Computed values

| Compound | Space group | Theory | Result |
|---|---|---|---|
| LiNdGeO$_{4}$ | #60 | r2SCAN | mean atoms-in-molecules (AIM) basin volume for Li 3.0 Å³; mean atoms-in-molecules (AIM) basin volume for Nd 16.0 Å³; mean atoms-in-molecules (AIM) basin volume for Ge 7.3 Å³; mean atoms-in-molecules (AIM) basin volume for O 14.0 Å³ |
| ScZr$_{3}$C$_{2}$S$_{2}$ | #156 | r2SCAN | mean atoms-in-molecules (AIM) basin volume for Sc 9.9 Å³; mean atoms-in-molecules (AIM) basin volume for Zr 12.7 Å³; mean atoms-in-molecules (AIM) basin volume for C 15.9 Å³; mean atoms-in-molecules (AIM) basin volume for S 22.0 Å³ |
| Fr4TlF5 | I4 | r2SCAN | mean atoms-in-molecules (AIM) basin volume for Fr 39.4 Å³; mean atoms-in-molecules (AIM) basin volume for Tl 31.8 Å³; mean atoms-in-molecules (AIM) basin volume for F 17.5 Å³ |
| CrTiV$_{2}$O$_{6}$ | #146 | r2SCAN+U | mean atoms-in-molecules (AIM) basin volume for Cr 7.8 Å³; mean atoms-in-molecules (AIM) basin volume for Ti 7.0 Å³; mean atoms-in-molecules (AIM) basin volume for V 8.4 Å³; mean atoms-in-molecules (AIM) basin volume for O 11.6 Å³ |
| La3RhIrPdSn3 | P-6 | r2SCAN | mean atoms-in-molecules (AIM) basin volume for La 21.6 Å³; mean atoms-in-molecules (AIM) basin volume for Rh 21.6 Å³; mean atoms-in-molecules (AIM) basin volume for Ir 27.0 Å³; mean atoms-in-molecules (AIM) basin volume for Pd 24.9 Å³; mean atoms-in-molecules (AIM) basin volume for Sn 24.1 Å³ |
| Ag2CdSiSe3S | Cm | r2SCAN+rVV10 | mean atoms-in-molecules (AIM) basin volume for Ag 22.7 Å³; mean atoms-in-molecules (AIM) basin volume for Cd 21.6 Å³; mean atoms-in-molecules (AIM) basin volume for Si 8.0 Å³; mean atoms-in-molecules (AIM) basin volume for Se 31.0 Å³; mean atoms-in-molecules (AIM) basin volume for S 26.7 Å³ |
| RbGeH | #11 | r2SCAN+rVV10 | mean atoms-in-molecules (AIM) basin volume for Rb 30.6 Å³; mean atoms-in-molecules (AIM) basin volume for Ge 33.5 Å³; mean atoms-in-molecules (AIM) basin volume for H 9.7 Å³ |
| Cs$_{3}$Y$_{2}$I$_{9}$ | #194 | r2SCAN+rVV10 | mean atoms-in-molecules (AIM) basin volume for Cs 43.0 Å³; mean atoms-in-molecules (AIM) basin volume for Y 15.7 Å³; mean atoms-in-molecules (AIM) basin volume for I 52.8 Å³ |
| Y$_{3}$InO | #194 | r2SCAN | mean atoms-in-molecules (AIM) basin volume for Y 18.6 Å³; mean atoms-in-molecules (AIM) basin volume for In 43.1 Å³; mean atoms-in-molecules (AIM) basin volume for O 12.7 Å³ |
| Sc$_{2}$CoAl$_{3}$ | #194 | r2SCAN | mean atoms-in-molecules (AIM) basin volume for Sc 12.1 Å³; mean atoms-in-molecules (AIM) basin volume for Co 25.6 Å³; mean atoms-in-molecules (AIM) basin volume for Al 16.4 Å³ |
| ScMgIn$_{6}$ | #123 | r2SCAN | mean atoms-in-molecules (AIM) basin volume for Sc 13.7 Å³; mean atoms-in-molecules (AIM) basin volume for Mg 7.8 Å³; mean atoms-in-molecules (AIM) basin volume for In 27.6 Å³ |
| KTl$_{2}$NiBr$_{6}$ | #14 | r2SCAN+U+rVV10 | mean atoms-in-molecules (AIM) basin volume for K 20.8 Å³; mean atoms-in-molecules (AIM) basin volume for Tl 28.1 Å³; mean atoms-in-molecules (AIM) basin volume for Ni 11.3 Å³; mean atoms-in-molecules (AIM) basin volume for Br 35.0 Å³ |
| NaCHN$_{4}$·H$_{2}$O | #51 | r2SCAN+rVV10 | mean atoms-in-molecules (AIM) basin volume for Na 8.5 Å³; mean atoms-in-molecules (AIM) basin volume for C 7.8 Å³; mean atoms-in-molecules (AIM) basin volume for O 20.2 Å³; mean atoms-in-molecules (AIM) basin volume for N 13.6 Å³; mean atoms-in-molecules (AIM) basin volume for H 3.1 Å³ |
| Ti$_{3}$InO | #74 | r2SCAN | mean atoms-in-molecules (AIM) basin volume for Ti 12.8 Å³; mean atoms-in-molecules (AIM) basin volume for In 26.8 Å³; mean atoms-in-molecules (AIM) basin volume for O 9.8 Å³ |
| BaCu$_{2}$Bi$_{2}$ | #129 | r2SCAN+rVV10 | mean atoms-in-molecules (AIM) basin volume for Ba 27.1 Å³; mean atoms-in-molecules (AIM) basin volume for Cu 17.7 Å³; mean atoms-in-molecules (AIM) basin volume for Bi 31.7 Å³ |
| SrAg$_{2}$Sn$_{2}$ | #139 | r2SCAN | mean atoms-in-molecules (AIM) basin volume for Sr 21.1 Å³; mean atoms-in-molecules (AIM) basin volume for Ag 24.1 Å³; mean atoms-in-molecules (AIM) basin volume for Sn 29.6 Å³ |
| ordered BaGa$_{2}$Sn$_{0.5}$Ge$_{1.5}$ | #115 | r2SCAN | mean atoms-in-molecules (AIM) basin volume for Ba 26.7 Å³; mean atoms-in-molecules (AIM) basin volume for Ga 20.7 Å³; mean atoms-in-molecules (AIM) basin volume for Sn 27.9 Å³; mean atoms-in-molecules (AIM) basin volume for Ge 25.6 Å³ |
| Sc2MgPd4Ga | P4/mmm | r2SCAN | mean atoms-in-molecules (AIM) basin volume for Sc 10.2 Å³; mean atoms-in-molecules (AIM) basin volume for Mg 5.7 Å³; mean atoms-in-molecules (AIM) basin volume for Pd 22.5 Å³; mean atoms-in-molecules (AIM) basin volume for Ga 14.7 Å³ |
| YVSeS$_{3}$ | #2 | r2SCAN+rVV10 | mean atoms-in-molecules (AIM) basin volume for Y 14.7 Å³; mean atoms-in-molecules (AIM) basin volume for V 9.8 Å³; mean atoms-in-molecules (AIM) basin volume for Se 36.5 Å³; mean atoms-in-molecules (AIM) basin volume for S 29.9 Å³ |
| SrPdGa$_{3}$ | #107 | r2SCAN | mean atoms-in-molecules (AIM) basin volume for Sr 18.8 Å³; mean atoms-in-molecules (AIM) basin volume for Pd 23.9 Å³; mean atoms-in-molecules (AIM) basin volume for Ga 19.8 Å³ |
| Ba$_{2}$CuRuO$_{6}$ | #139 | r2SCAN+U | mean atoms-in-molecules (AIM) basin volume for Ba 21.0 Å³; mean atoms-in-molecules (AIM) basin volume for Cu 8.9 Å³; mean atoms-in-molecules (AIM) basin volume for Ru 9.2 Å³; mean atoms-in-molecules (AIM) basin volume for O 11.9 Å³ |
| Y$_{4}$InSnO | #63 | r2SCAN | mean atoms-in-molecules (AIM) basin volume for Y 18.0 Å³; mean atoms-in-molecules (AIM) basin volume for In 44.4 Å³; mean atoms-in-molecules (AIM) basin volume for Sn 45.7 Å³; mean atoms-in-molecules (AIM) basin volume for O 13.6 Å³ |
| HgS$_{2}$O$_{7}$ | #14 | r2SCAN | mean atoms-in-molecules (AIM) basin volume for Hg 18.2 Å³; mean atoms-in-molecules (AIM) basin volume for S 3.8 Å³; mean atoms-in-molecules (AIM) basin volume for O 16.0 Å³ |
| CaFeNiP$_{2}$ | #119 | r2SCAN | mean atoms-in-molecules (AIM) basin volume for Ca 12.4 Å³; mean atoms-in-molecules (AIM) basin volume for Fe 11.6 Å³; mean atoms-in-molecules (AIM) basin volume for Ni 12.2 Å³; mean atoms-in-molecules (AIM) basin volume for P 18.9 Å³ |
| KNdGeS$_{4}$ | #4 | r2SCAN+rVV10 | mean atoms-in-molecules (AIM) basin volume for K 21.6 Å³; mean atoms-in-molecules (AIM) basin volume for Nd 19.0 Å³; mean atoms-in-molecules (AIM) basin volume for Ge 12.1 Å³; mean atoms-in-molecules (AIM) basin volume for S 31.8 Å³ |
| TaNbNiP | P21/m | r2SCAN | mean atoms-in-molecules (AIM) basin volume for Ta 14.2 Å³; mean atoms-in-molecules (AIM) basin volume for Nb 14.1 Å³; mean atoms-in-molecules (AIM) basin volume for Ni 13.2 Å³; mean atoms-in-molecules (AIM) basin volume for P 15.9 Å³ |
| SrAl$_{2}$Se$_{4}$ | #66 | r2SCAN+rVV10 | mean atoms-in-molecules (AIM) basin volume for Sr 20.2 Å³; mean atoms-in-molecules (AIM) basin volume for Al 6.0 Å³; mean atoms-in-molecules (AIM) basin volume for Se 37.8 Å³ |
| Zr6RhP2 | P-62m | r2SCAN | mean atoms-in-molecules (AIM) basin volume for Zr 16.7 Å³; mean atoms-in-molecules (AIM) basin volume for Rh 24.5 Å³; mean atoms-in-molecules (AIM) basin volume for P 23.8 Å³ |
| SrYNpO$_{6}$ | #163 | r2SCAN | mean atoms-in-molecules (AIM) basin volume for Sr 18.2 Å³; mean atoms-in-molecules (AIM) basin volume for Y 13.0 Å³; mean atoms-in-molecules (AIM) basin volume for Np 13.4 Å³; mean atoms-in-molecules (AIM) basin volume for O 16.8 Å³ |
| Sc$_{2}$AgAuSn$_{2}$ | #6 | r2SCAN | mean atoms-in-molecules (AIM) basin volume for Sc 12.3 Å³; mean atoms-in-molecules (AIM) basin volume for Ag 25.0 Å³; mean atoms-in-molecules (AIM) basin volume for Au 28.9 Å³; mean atoms-in-molecules (AIM) basin volume for Sn 28.5 Å³ |
| MnInCr$_{4}$Se$_{8}$ | #216 | r2SCAN | mean atoms-in-molecules (AIM) basin volume for Mn 15.9 Å³; mean atoms-in-molecules (AIM) basin volume for In 21.9 Å³; mean atoms-in-molecules (AIM) basin volume for Cr 11.2 Å³; mean atoms-in-molecules (AIM) basin volume for Se 29.0 Å³ |
| Cs$_{4}$AcO$_{4}$ | #12 | r2SCAN+rVV10 | mean atoms-in-molecules (AIM) basin volume for Cs 35.0 Å³; mean atoms-in-molecules (AIM) basin volume for Ac 22.4 Å³; mean atoms-in-molecules (AIM) basin volume for O 17.3 Å³ |